Calculated properties

Q: What does rev-vdW-DF2//r2SCAN+rVV10 give for NF3 on bare beta-Si3N4(0001) (coverage 0.67 per nm², reacted: split into N (on N) and 3 × F (on Si), 3 F-N bonds opened) (remark: not checked against measurements; the surface is metastable, as it has a lower form; other products may be lower)?
A: The reactive adsorption energy E_ads vs. gas-phase adsorbate (more negative = stronger binding) is -12.36 eV.

Q: What does RPBE on r2SCAN geometries give for Sc on Rh's site in Rh in Fm-3m (remark: not checked against measurements)?
A: The E_sol(Sc) vs. bulk Sc is -2.03 eV.

Q: What does r2SCAN+rVV10//rev-vdW-DF2 give for CH3CH2OH on CH2CHCHCH2/Ru(0001) at a precoverage of 2.0 CH2CHCHCH2/nm² (1.02 nm² cell) (remark: the same calculation in rev-vdW-DF2 missed its lab check on clean surfaces)?
A: The E_ads (negative if bound) is -0.74 eV.

Q: What does r2SCAN+rVV10 give for Nb on Ga's site in zinc-blende GaSb in F-43m (remark: the spin is unsure)?
A: The unpaired-spin count for q = 0 is 2 and the on-site magnetic moment of Nb in the 0 charge state, integrated over the PAW sphere is 1.37 Bohr magnetons.

Q: What does r2SCAN+rVV10 give for interstitial Cu in Al4Sb3As in P-43m (an ordered alloy) (remark: the spin is unsure; a lower state may be missing)?
A: The unpaired-spin count for q = +1 is 0.0, the unpaired-spin count for q = 0 is 1 and the on-site magnetic moment of Cu in the 0 charge state, integrated over the PAW sphere is 0.12 Bohr magnetons.

Task: estimate the TASK result for a regular Ga atom (as a self-trapping site) near the interface of amorphous SiO2 on amorphous InGaZnO4 (2.0 Å into the amorphous InGaZnO4 from interface 1, at a site bonded to 4 O) (remark: one site in one model; shallow levels aren't counted).
Answer: q for E_VBM ≤ E_F ≤ E_CBM in a-InGaZnO4 0.00 e

Task: estimate the PBEsol ΔSCF on r2SCAN+rVV10 geometries result for a C atom (in a molecule with no bond to the surface; bonded to H, C and N; 0.2 Å above the adsorbate-free surface's top heavy atom) of intact adsorbed imidazole on low-cristobalite SiO2 (101) facet carrying trimethylsilyloxy groups at 2.4/nm² and OH at 2.4/nm² (coverage 0.61 per nm²) (remark: its lab check passed, but had no case like this; one of several forms of this termination).
Answer: C 1s BE (vs. E_vac of the adsorbate-free surface, one-point calibration to experiment) 290.44 eV

Q: What does DD-PBE0 on HSE06 geometries give for Sc_Zr in baddeleyite (ZrO2) (charge 0, spin 1/2, about C1 symmetry, nucleus: Zr with 7 O at 2.05 to 2.26 Å, 2.26 Å from the atom with the most spin) (remark: a lower, rearranged state exists)?
A: The C_Q(⁹¹Zr) is -29.6 MHz and the integrated spin magnetization in the atom's Voronoi volume is -0.013 electrons.

Task: estimate the r2SCAN on HSE06 geometries result for Zr_Hf-Cu_i in monoclinic HfO2 in No. 14 (charge +2, spin 1/2, about C1 symmetry, nucleus: Zr with 7 O at 2.04 to 2.26 Å, part of the defect, 3.8 Å from the atom with the most spin) (remark: hardly checked against measurements for such a metal; the isotropic part lacks core polarization; in a test radical the isotropic part was over 25% off the all-electron value).
Answer: b(⁹¹Zr) (axial hf coupling, A∥ = a + 2b) -0.84 MHz

Q: What does r2SCAN+rVV10 give for an isolated slab with 6 metal-atom layers built from bulk ferroelectric Pca21 ZrO2 in the (001) orientation (polar axis c, 1×2 cell, with 2 × (OH⁻ added on the positive face and H⁺ added on the negative face), doped with 1 Ba for Zr and 1 O vacancy per 53 Å² cell, dopants in the outermost cation layer at the polarization's negative face) (remark: this method missed its lab check; includes a lasting rearrangement of the host)?
A: The barium segregation energy from the film interior, negative if favorable is -2.472 eV per Ba.

Task: estimate the rev-vdW-DF2 result for Mo(C6H6)2(ads) on the mixed Mo–Si termination of tetragonal MoSi2(110) (remark: this method missed its lab check).
Answer: E_ads (negative if bound) -0.92 eV and formation energy w.r.t. Mo(s) + CH4(g) + H2(g) 13.27 eV

Q: What does LAK ΔSCF on r2SCAN geometries give for a Zn atom (neighbours O at 1.92, 1.92 and 1.93 Å; H at 1.67 Å; nearest metal Zn at 2.62 Å; 1.67 Å from the defect) at an O vacancy holding two H (charge +2; as one H on metal and a hydroxyl; the missing O was bonded to 1 In, 1 Ga and 2 Zn; nearest metals Zn at 1.9 Å, Zn at 2.0 Å, Ga at 2.2 Å, In at 2.4 Å and Ga at 3.5 Å) in amorphous indium gallium zinc oxide with an atomic ratio of In:Ga:Zn = 1:4:1 (remark: not checked against measurements; a learned potential made the glass; the structure isn't a minimum in HSE06; without the cell's charged background, about 0.2 eV higher per unit of positive charge)?
A: The zinc 2p core-level binding energy minus its mean value in the film without defects is 0.42 eV.

Q: What does rev-vdW-DF2 give for adsorbed cyclo-CH2CH2CH2CH2CHCH on the (100) surface of iridium?
A: The ΔZPE of adsorption is -0.07 eV, the net atoms-in-molecules (AIM) charge of the adsorbate is 0.01 e, the Δφ on adsorption at 1.19 nm² per adsorbate is -0.97 eV and the maximum harmonic vibrational wavenumber of the adsorbate is 3002 cm-1.

Task: estimate the PBEsol on r2SCAN geometries result for one impact of a neutral 50 eV Ar atom on clean Al(100) (incident along the normal, aimed at a point 0.1 Å from the highest Al atom, on a line that passes 0.10 Å from Al at the top and 1.90 Å from Al 2.1 Å below the top, slab at 0 K, at the moment of the greatest force on the projectile) (remark: not checked against measurements; one trajectory, not a mean).
Answer: PE vs. resting slab + distant projectile 20.59 eV

Q: What does r²SCAN give for an O atom (bonded to 4 In; 2.77 Å from the defect) at interstitial H (charge -1; as H on metal; nearest metals Zn at 1.6 Å, In at 2.2 Å, Zn at 2.4 Å, In at 3.1 Å and Zn at 3.1 Å) in indium zinc oxide (amorphous, 1 In per 2 Zn) (remark: such values missed their lab check; a learned potential made the glass; usually not the lowest form at this charge)?
A: The electric quadrupole coupling constant C_Q of the O-17 nucleus is -2.64 MHz and the quadrupole asymmetry parameter η is 0.38.

Task: estimate the r2SCAN with semicore states result for an O atom (bonded to 1 Ga and 3 Zn at 1.84 to 2.08 Å) in gallium zinc oxide (amorphous, 1 Ga per 2 Zn) (defect-free, quenched sample 3) (remark: such values missed their lab check; a learned potential made the glass).
Answer: electric quadrupole coupling constant C_Q of the O-17 nucleus -3.37 MHz

Q: What does r2SCAN ΔSCF on r2SCAN+rVV10 geometries give for a C atom (in C2H5Zn; bonded to 2 H, C and Zn) of the adsorbed product of the step S-H* + ZnEt2 → S-ZnEt* + C2H6 on Ge(100)-(2×1), with one SH and one H on each dimer, and every SH on the same side of the row (coverage 0.78 per nm²) (remark: not checked against measurements; the product may have lower forms)?
A: The C 1s BE shift from C bonded to 2 H, C and Zn in gaseous ZnEt2 is -1.05 eV, the initial-state contribution to the C 1s core-level shift relative to C bonded to 2 H, C and Zn in gas-phase ZnEt2 is 0.47 eV and the final-state (screening) part of the C 1s shift (relative to C bonded to 2 H, C and Zn in gaseous ZnEt2) is -1.52 eV.

Q: What does HSE06 give for Mn_Ti in antiferrodistortive SrTiO3 (charge -1, spin 2, about C1 symmetry, nucleus: O with 1 Ti at 1.88 Å, 1 Mn at 1.98 Å and 4 Sr at 2.67 to 2.83 Å, 1.98 Å from the atom with the most spin) (remark: some of the distortion may be the host's own)?
A: The isotropic hyperfine interaction with the oxygen-17 nucleus is -2.45 MHz, the anisotropic part b of the ¹⁷O hyperfine interaction (A∥ = a_iso + 2b) is 0.49 MHz, the ¹⁷O C_Q is -2.34 MHz, the η is 0.09, the integrated spin magnetization in the atom's Voronoi volume is 0.020 electrons and the s-orbital spin population in the atom's PAW sphere is 0.001 electrons.

Q: What does transition-state theory on r2SCAN+rVV10 give for the reaction As-Se + HCl → As-Cl + H-Se of one molecule with one As-Se bond in non-crystalline As2Se3 (at one 2.4 Å bond picked as typical, with the attacked As bonded to 3 Se, and the leaving Se to 1 Se and 1 As at an angle of 97° to the bond) (remark: not checked against measurements; a learned potential made the glass; other bonds change too; may be several orders of magnitude too high; the highest of 2 saddles; includes a lasting rearrangement of the glass; no tunnelling or back reaction)?
A: The decadic logarithm of the rate in s⁻¹, normalised per bond, with the dissolved molecules in equilibrium with 1 bar of gas at 25 °C is -9.5.

Q: What does HSE06 + one-dimensional multiphonon theory give for vanadium (V, which isn't a vacancy) on Si's site in 3C-SiC in F-43m (net spin 0 μB at charge +1 and 1 μB at charge 0) (remark: other routes probably dominate; such values missed their lab check badly, and real capture can be far faster)?
A: The electron capture cross-section σ_n at 300 K via direct multiphonon emission, defect charge q = +1 before capture is 4.6e-23 cm², the electron capture cross-section σ_n at 150 K via direct multiphonon emission, defect charge q = +1 before capture is 7.9e-23 cm², the electron capture cross-section σ_n at 450 K via direct multiphonon emission, defect charge q = +1 before capture is 4.3e-23 cm², the direct multiphonon rate coefficient for electron capture at T = 300 K into the defect with initial charge q = +1 is 9.6e-16 cm³/s, the E_a of the electron capture cross section around 300 K, defect initially in charge state +1 is -0.01 eV and the direct multiphonon hole capture cross-section at 300 K, charge state 0 is 2.1e-23 cm².

Q: What does r2SCAN-D4//ωB97X-D3(BJ) give for the gas-phase dissociative electron attachment e⁻ + NbCl4(OSiMe3) → NbCl4⁻ + OSiMe3 (remark: not checked against measurements)?
A: The thermodynamic threshold energy at 0 K is 1.64 eV.

Q: What does rev-vdW-DF2 give for Y on W's site beside an adatom of H in free-standing monolayer 2H-WS2 (remark: the same atoms are lower as another defect; such values missed their lab check)?
A: The transition level ε(+/0) measured from the VBM is -0.19 eV, the transition level ε(+/0) measured down from the CBM is 2.05 eV, the vacuum-referenced (+1/0) charge transition level is -6.12 eV, the transition level ε(0/−) measured from the VBM is 0.81 eV, the transition level ε(0/−) measured down from the CBM is 1.05 eV and the vacuum-referenced (0/-1) charge transition level is -5.12 eV.

Task: estimate the LAK ΔSCF on r2SCAN geometries result for an In atom (neighbours O at 2.08, 2.10, 2.20 and 2.25 Å; H at 1.79 Å; nearest metal In at 3.17 Å; 1.79 Å from the defect) at interstitial H (charge -1; as H on metal; nearest metals In at 1.8 Å, In at 2.3 Å, Ga at 2.5 Å, In at 3.2 Å and Ga at 3.5 Å) in indium gallium oxide (amorphous, 2 In per 1 Ga) (remark: not checked against measurements; a learned potential made the glass; usually not the lowest form at this charge; without the cell's charged background, about 0.2 eV higher per unit of positive charge).
Answer: indium 3d core-level binding energy minus its mean value in the film without defects -0.61 eV

Task: estimate the HSE06 on r2SCAN geometries result for a Zn atom (bonded to 4 O; 2.57 Å from the defect) at interstitial H (charge -1; as a hydroxyl; nearest metals Zn at 2.5 Å, Zn at 2.6 Å, Zn at 2.7 Å, Zn at 2.8 Å and Zn at 2.9 Å) in gallium zinc oxide (amorphous, 1 Ga per 5 Zn) (remark: such values missed their lab check; a learned potential made the glass; metals trap two of the electrons, and in HSE06 such forms are almost never as stable as charge +1; includes a lasting rearrangement of the glass; the sign means little, as η is near 1).
Answer: zinc-67 quadrupolar coupling C_Q -15.1 MHz